Calculations on C4 Nb1 Ta1 Ti2 (space group Pmmm) with PBEsol yield an electronic density of states near the Fermi level (within about 0.4 eV) of 0.281 states/eV per atom.
With MACE-MPA-0 (machine-learned potential), we obtain for SmPdP (space group P63/mmc) a volume of 20 Å³ per atom.
Calculations on Ag1 S2 Sb1 (space group Pnma) with optPBE-vdW yield a hole conductivity effective mass (directional harmonic mean) of 1.442 m_0.
Calculations on the Co4 Hf5 Zr1(110) surface (space group P4/mmm) (4.4 Å film) with PBEsol+DMFT yield a largest long-lived d-shell local moment in the paramagnetic state of 0.118 μ_B, a maximum instantaneous local moment of a d shell of 1.442 μ_B and a mass enhancement m*/m of 1.127.